r2SCAN+rVV10 run on a free-standing (011) film of 4 cation layers cut from polar orthorhombic (Pca21) ZrO2, polar axis c, with 1 × (F⁻ added on the positive face and O replaced by F on the negative face) per 38 Å² cell (remark: not checked against measurements; the k-mesh can miss a band edge) finished: ionisation energy (polarization's positive face) = 8.27 eV, ionisation energy (polarization's negative face) = 6.47 eV, electron affinity (polarization's positive face) = 4.14 eV, electron affinity (polarization's negative face) = 2.34 eV, computed band gap (counting any surface states) = 4.13 eV